With BEEF-vdW, we obtain for Ga2Mn2Se5 (P-3m1) (remark: not the ground state) a density of states within about 0.2 eV of the Fermi level of 0.174 states/eV per atom and a largest spin moment on one atom of 4.342 μB.

With HSE, we obtain for Pt3C (P6322) a density of states within about 0.2 eV of the Fermi level of 0.387 states/eV per atom.